Cd<sub>2</sub>MgS<sub>3</sub> [P3m1] | GGA-PBEsol | static ε<sub>r</sub>: 9